Calculated properties

crystal, symmetry, theory, result
LiNi3B2 (lithium nickel boride), "Cccm, No. 66", DFT-PBE, volumetric mass density 5.77 g/cm3; decomposition energy (negative if stable) 47 meV atom⁻¹; cohesive energy Ec 5.03 eV atom⁻¹; density of states at the Fermi level 0.36 per eV per atom
KBiV2O6 (potassium bismuth vanadium oxide), "I4mm, No. 107", r²SCAN+U, volumetric mass density 5.50 g/cm3; decomposition energy (negative if stable) 37 meV atom⁻¹
Cd2AsP3, Pc, r²SCAN+rVV10, volumetric mass density 4.51 g/cm3; decomposition energy (negative if stable) 20 meV atom⁻¹; cohesive energy Ec 2.87 eV atom⁻¹
CoFeF6 (cobalt iron fluoride), "P-1, No. 2", r²SCAN+U, volumetric mass density 3.84 g/cm3; decomposition energy (negative if stable) 2 meV atom⁻¹